First-principles data

Q: What does GGA-PBEsol give for a neutral O interstitial in Fe4CoAl5 [P4/mmm] (40-atom cell, from the pure elements)?
A: The formation enthalpy is -0.9 eV.

Q: What does PBEsol+DMFT give for Fe2AgS3 [Cmce]?
A: The largest lasting magnetic moment of any d shell in the paramagnetic regime is 0.746 μ_B and the largest instantaneous d-electron local moment is 1.997 μ_B.

Q: What does HSE12 give for the (001) surface of NiCu2Sn4 [C2/m] (5.1 Å film) (remark: doubtful: it includes the strain energy of another functional's geometry)?
A: The specific surface energy is 0.7 J m⁻².

Task: estimate the HSE06 hybrid DFT result for a neutral C vacancy defect (site 2 of 2) in Nb2CN [P3m1] (supercell size: 32 atoms).
Answer: density of states N(E) averaged over approximately E_F ± 0.4 eV 0.320 states/eV per atom

Q: What does DD-r2SCANH give for Na3YCl6 (sodium yttrium chloride) [R-3]?
A: The computed bandgap is 9.0 eV.

Task: estimate the HSEsol result for the (10-10) surface of Y3FeAl3Sn2 [P-62m] (6.2 Å film) (remark: doubtful: it includes the strain energy of another functional's geometry).
Answer: specific surface energy 1.3 J m⁻²

Q: What does PET-OMAD-S (machine-learned potential) give for Ag3Al7 [C2/m]?
A: The arithmetic mean of the Voigt and Reuss shear moduli is 26.49 GPa, the modulus of elasticity (Hill average) is 72.41 GPa, the Poisson's ratio (Hill) is 0.367, the longitudinal sound velocity v_l (polycrystalline) is 4.897 km/s, the transverse wave speed c_T in a polycrystalline solid is 2.248 km/s and the Debye temperature from elastic wave velocities is 297.8 K.

Q: What does SevenNet-l3i5 (machine-learned potential) give for CdSn5Te5S [Cm]?
A: The mean atomic volume is 31 Å³ per atom.

Task: estimate the vdW-DF2 result for a neutral Hf vacancy (site 2 of 3) in Hf2Se3 [P-31c] (40-atom cell).
Answer: density of states N(E) averaged over approximately E_F ± 0.4 eV 0.485 states/eV per atom

Task: estimate the GGA-PBEsol result for Hg5SeTe4 [I-4].
Answer: ΔH_f -0.2 eV/atom

Q: What does r2SCAN meta-GGA give for a (001)-oriented surface of PdNi2P [Cmcm] (6.5 Å slab)?
A: The workfunction is 4.0 eV.

Q: What does HSE06 hybrid DFT give for CoPt2Ge4 [C2/m] (remark: doubtful: it includes the strain energy of another functional's geometry)?
A: The ΔH_f is -0.3 eV/atom.

Task: estimate the r2SCAN meta-GGA result for Zr12Ir2Te3Se [P-6].
Answer: ΔH_f -0.8 eV/atom

Q: What does r2SCAN meta-GGA give for a neutral Pd-on-Ni antisite (next to 10 Ni and 2 Pt) in PtPdNi3 [C2/m] (30-atom cell, from the pure elements)?
A: The formation enthalpy is 0.2 eV.

Task: estimate the PET-MAD-S 1.6+D3(BJ) (machine-learned potential) result for GeSSe [P2_1/c].
Answer: ΔH_f -0.4 eV/atom

Q: What does r2SCAN+D3(BJ) give for a (001)-oriented surface of Ga2Al [P4/mmm] (6.1 Å slab)?
A: The computed bandgap is 0.0 eV.

Q: What does HSE06 hybrid DFT give for a neutral As vacancy (next to 2 Ga and 2 In) in In2Ga3AlAs6 [P2] (24-atom cell, from the pure elements) (remark: doubtful: it includes the strain energy of another functional's geometry)?
A: The formation enthalpy is 3.0 eV.

Task: estimate the r2SCAN+SOC result for Ti2Nb2GaC3 [P6_3/mmc].
Answer: ΔH_f -0.8 eV/atom

Task: estimate the BEEF-vdW result for MnSbTe [P2_1/c] (remark: doubtful: it includes the strain energy of another functional's geometry).
Answer: ΔH_f 0.0 eV/atom

Q: What does HSE06 hybrid DFT give for Sn3Bi12S19Cl2 [Cm] (small pair separation) (remark: doubtful: it includes the strain energy of another functional's geometry)?
A: The defect pairing energy (negative when pairing is favourable) is 0.048 eV.

Q: What does TPSSh give for Ag2CdSnTe4 [Fmm2]?
A: The computed bandgap is 0.5 eV.

Task: estimate the rev-vdW-DF2 result for In2GaTeSe2 [P3m1].
Answer: ΔH_f -0.4 eV/atom

Q: What does PBEsol+D3 give for Rb2NaP [P6_3/mmc] (remark: doubtful: the gap is so narrow that the bands may be inverted)?
A: The hole effective mass m_h* harmonically averaged over directions is 1.027 m0.

Task: estimate the GGA-PBEsol result for a Zr atom occupying a Ti lattice site (8-fold site) in Ti5Si3O [P6_3/mcm] (10% Zr doping).
Answer: density of states N(E) averaged over approximately E_F ± 0.4 eV 0.556 states/eV per atom